Formula & Space group & Functional & Remark & Result \\
\hline
ZnRhSr & P4/nmm & r2SCAN & - & elastic constant (C11) 108 GPa; elastic constant (C12) 28.7 GPa; elastic constant (C13) 18.7 GPa; elastic constant (C33) 38.5 GPa; elastic constant (C44) 16.0 GPa; elastic constant (C66) 33.6 GPa \\
Sb8Se9 & R-3m & r2SCAN+rVV10 & - & elastic constant (C11) 90.8 GPa; elastic constant (C12) 26.2 GPa; elastic constant (C13) 22.4 GPa; elastic constant (C33) 33.2 GPa; elastic constant (C44) 20.2 GPa; elastic constant (C14) -10.8 GPa \\
Ta₄SrS₈ & C2/m & r2SCAN & elastically unstable & elastic constant (C46) 0.0 GPa \\
Ag3CuIn4Te8 & P-4 & r2SCAN+rVV10 & - & elastic constant (C11) 58.6 GPa; elastic constant (C12) 40.0 GPa; elastic constant (C13) 40.4 GPa; elastic constant (C33) 59.0 GPa; elastic constant (C44) 21.1 GPa; elastic constant (C66) 21.5 GPa \\